monoclinic Cd4SSeTe2 (space group Pm, No. 6), ε_biax = +3% in the (001) plane, all other strains zero by PBEsol -> energy relative to the unstrained structure 16.31 meV/atom, average in-plane normal stress (+ tensile, − compressive) 2.707 GPa